HSE06 hybrid DFT run on Si, Mn_i-B_Si, charge +1, spin 5/2, about C3v symmetry, nucleus: Si with 4 Si at 2.36 to 2.42 Å and 1 Mn at 2.82 Å, 2.82 Å from the atom with the most spin, mean of 3 alike (remark: the isotropic part lacks core polarization) finished: isotropic ²⁹Si hyperfine parameter A_iso = -5.09 MHz, silicon-29 dipolar hyperfine coupling constant (A∥ − A_iso)/2 = -0.86 MHz
DD-PBE0 on HSE06 geometries run on 4H-SiC, point defect Mn_Si, 4H polytype, charge 0, spin 3/2, on the hexagonal site of Si, about C3v symmetry, nucleus: Si with 4 C at 1.85 to 1.89 Å, 3.09 Å from the atom with the most spin, mean of 3 alike (remark: may be spin-contaminated; the isotropic part lacks core polarization) finished: isotropic ²⁹Si hyperfine parameter A_iso = -2.75 MHz, silicon-29 dipolar hyperfine coupling constant (A∥ − A_iso)/2 = -0.51 MHz
HSE06 hybrid DFT run on β-Si3N4 (P63/m), Y on Si's site, charge 0, spin 1/2, about Cs symmetry, nucleus: Si with 4 N at 1.71 to 1.75 Å, 1.73 Å from the atom with the most spin (remark: the isotropic part lacks core polarization) finished: isotropic ²⁹Si hyperfine parameter A_iso = 26.4 MHz, silicon-29 dipolar hyperfine coupling constant (A∥ − A_iso)/2 = -0.26 MHz
PBEsol on HSE06 geometries run on alpha-quartz SiO2, P_Si-B_Si, charge +1, spin 1/2, about C1 symmetry, nucleus: Si with 4 O at 1.59 to 1.67 Å, 1.67 Å from the atom with the most spin (remark: the isotropic part lacks core polarization) finished: isotropic ²⁹Si hyperfine parameter A_iso = 15.0 MHz, silicon-29 dipolar hyperfine coupling constant (A∥ − A_iso)/2 = -0.54 MHz
r2SCAN on HSE06 geometries run on hafnon (HfSiO4), H_i-v_O, charge 0, spin 1/2, about Cs symmetry, nucleus: Si with 4 O at 1.62 Å, 7.27 Å from the atom with the most spin (remark: this charge is never the stable one; the isotropic part lacks core polarization) finished: isotropic ²⁹Si hyperfine parameter A_iso = -15.7 MHz, silicon-29 dipolar hyperfine coupling constant (A∥ − A_iso)/2 = -0.79 MHz
HSE06 hybrid DFT run on sinoite (Si2N2O), point defect Sn_Si, charge -1, spin 1/2, about C1 symmetry, nucleus: Si with 1 O at 1.62 Å and 3 N at 1.72 to 1.75 Å, 3.02 Å from the atom with the most spin (remark: this charge is never the stable one; the isotropic part lacks core polarization) finished: isotropic ²⁹Si hyperfine parameter A_iso = 12.0 MHz, silicon-29 dipolar hyperfine coupling constant (A∥ − A_iso)/2 = -0.81 MHz